First-principles data

We ran PET-OMat-S (machine-learned potential) on Ti2CrN3 (I4/mmm) and found that its lowest zone-center optical phonon frequency (negative if imaginary) is 109.5 1/cm.